Simulation summary

MACE-MPA-0 (machine-learned potential) gives Ba1 Pd1 Zn3 (space group Pm-3m) a mean atomic volume of 25 Å^3/atom.

r2SCAN+rVV10 gives C52H46Se4 (space group P-1) a mean atomic volume of 11 Å^3/atom.

r2SCAN+rVV10 gives C3 Hf1 Si2 (space group P3m1) a mean atomic volume of 12 Å^3/atom.

DFT (r2SCAN) predicts that In2 Se3 Y7 (space group C2/m) (-1.5% biaxial strain in the (001) plane) has a mean atomic volume of 27 Å^3/atom.